Simulation summary

r²SCAN gives Ag3TlSe2 [C2/m, #12] ((001)-plane biaxial strain: -2.4%) a cell length a of 16.10 angstrom, a unit-cell parameter b of 4.226 angstrom, a length of lattice vector c of 9.108 angstrom, a density of 8.022 g/cm³, a mean NN distance of 2.758 angstrom and a minimum first-shell distance around Se of 2.597 angstrom.

PBE0@PBE gives ordered Sn0.5Ge0.5O2 [Pnc2, #30] ((001) biaxial strain, ε_∥ = +3%, ε_⊥ = 0) a theoretical E_g (direct) of 3.016 eV.

GGA-PBE gives Ta3Al2C3Si2 [R3m] (remark: doubtful: it includes the strain energy of another functional's geometry) a formation energy from the elements of -0.3 eV per atom.

DFT-LDA predicts that ilmenite-type LiTaO3 [R-3] has an average electron effective mass of 2.72 m₀.